Simulation summary

the reactant complex of the gas-phase protolysis TaI5 + H2O2 → Ta(OOH)I4 + HI (singlet) was studied in ωB97X-D3(BJ), where its Ta–I separation for the bond that undergoes scission in the reaction equals 2.71 Å, its MBO of the Ta–I bond that breaks in the reaction equals 1.08, its H–O separation for the bond that undergoes scission in the reaction equals 0.98 Å, its MBO of the H–O bond that breaks in the reaction equals 0.92, its tantalum–oxygen distance for the bond that the reaction forms equals 2.37 Å and its Mayer bond order of the new Ta–O bond made by the reaction equals 0.36.
TaBr2I3 + HI → TaBrI4 + HBr (gas-phase protonolysis) was studied in ωB97X-D3(BJ), where its d(Ta–I) of the new bond in the first product equals 2.61 Å, its Mayer bond order of the first product's new tantalum–iodine bond equals 1.26, its first product's Hirshfeld charge on tantalum equals 0.36 e, its new H–Br bond length in the second product equals 1.42 Å and its Mayer bond index for the H-Br bond formed in the second product equals 0.99.